Compound  Space group  Functional  Result
MgZrRhZn  F-43m  DFT (PBEsol)  elastic stiffness constant C<sub>44</sub> 60.70 GPa; VRH Poisson's ratio 0.346; polycrystalline longitudinal sound velocity 5.067 km/s; polycrystalline transverse sound velocity 2.457 km/s; Debye temperature derived from elastic moduli 322.7 K
tetragonal RuIr<sub>8</sub>  I4/mmm  SevenNet-0 (machine-learned potential)  elastic stiffness constant C<sub>44</sub> 83.29 GPa; VRH Poisson's ratio 0.403; polycrystalline longitudinal sound velocity 4.358 km/s; polycrystalline transverse sound velocity 1.754 km/s; Debye temperature derived from elastic moduli 242.6 K
rhombohedral Y<sub>8</sub>PtP<sub>3</sub>Te<sub>4</sub>  R-3m  PET-OMAD-S (machine-learned potential)  elastic stiffness constant C<sub>44</sub> 56.70 GPa; VRH Poisson's ratio 0.264
hexagonal RbAlPH  P6<sub>3</sub>mc  PET-OMat-S (machine-learned potential)  elastic stiffness constant C<sub>44</sub> 20.76 GPa; VRH Poisson's ratio 0.229; polycrystalline longitudinal sound velocity 4.949 km/s; polycrystalline transverse sound velocity 2.935 km/s; Debye temperature derived from elastic moduli 344.6 K
CsPo  P63/mmc  DFT (PBEsol)  elastic stiffness constant C<sub>44</sub> 6.03 GPa; VRH Poisson's ratio 0.292; polycrystalline longitudinal sound velocity 2.178 km/s; polycrystalline transverse sound velocity 1.181 km/s; Debye temperature derived from elastic moduli 104.7 K
tetragonal MnFe<sub>5</sub>CoNi<sub>5</sub>  P4mm  SevenNet-0 (machine-learned potential)  elastic stiffness constant C<sub>44</sub> 90.00 GPa; VRH Poisson's ratio 0.336
hexagonal SrAu<sub>3</sub>Zn<sub>2</sub>  P6/mmm  PET-OMAD-S (machine-learned potential)  elastic stiffness constant C<sub>44</sub> 36.70 GPa; VRH Poisson's ratio 0.354
tetragonal Ta<sub>2</sub>NbRu<sub>3</sub>  P4/mmm  PET-MAD-S 1.6 (machine-learned potential)  elastic stiffness constant C<sub>44</sub> 38.70 GPa; VRH Poisson's ratio 0.385; polycrystalline longitudinal sound velocity 4.432 km/s; polycrystalline transverse sound velocity 1.917 km/s; Debye temperature derived from elastic moduli 256.5 K
tetragonal AuPO<sub>4</sub> (gold(III) phosphate)  I-4  MACE-MPA-0 (machine-learned potential)  elastic stiffness constant C<sub>44</sub> 25.48 GPa; VRH Poisson's ratio 0.202; polycrystalline longitudinal sound velocity 4.105 km/s; polycrystalline transverse sound velocity 2.510 km/s; Debye temperature derived from elastic moduli 346.4 K
Ca3Al2O6  I4/mmm  SevenNet-0+D3(BJ) (machine-learned potential)  elastic stiffness constant C<sub>44</sub> 70.44 GPa; VRH Poisson's ratio 0.277
trigonal Ti<sub>3</sub>Pt<sub>2</sub>NiGe<sub>3</sub>  P3m1  PET-OMat-S (machine-learned potential)  elastic stiffness constant C<sub>44</sub> 58.91 GPa; VRH Poisson's ratio 0.310; polycrystalline longitudinal sound velocity 5.129 km/s; polycrystalline transverse sound velocity 2.689 km/s; Debye temperature derived from elastic moduli 347.9 K
hexagonal Nb<sub>2</sub>IrCo<sub>3</sub>  P6<sub>3</sub>/mmc  MACE-MPA-0 (machine-learned potential)  elastic stiffness constant C<sub>44</sub> 67.76 GPa; VRH Poisson's ratio 0.344; polycrystalline longitudinal sound velocity 5.505 km/s; polycrystalline transverse sound velocity 2.682 km/s; Debye temperature derived from elastic moduli 376.0 K